DFT results

formula	symmetry	case	theory	softest optical mode frequency at q = 0 (negative if unstable) [1/cm]
SnSi5Ge6	C2	+2% biaxial strain parallel to (010), zero out-of-plane strain	GFN1-xTB (tight binding)	62.36
B20 CoSi	P213	+2.4% biaxial strain in the (111) plane	GGA-PBEsol	181.6
Rb2Te	P6_3/mmc	-	PET-MAD-S 1.6 (machine-learned potential)	36.90
TiSnSe4	-	free-standing 2D crystal, in-plane εxx = εyy = +0.75%	PET-OMat-S (machine-learned potential)	-85.10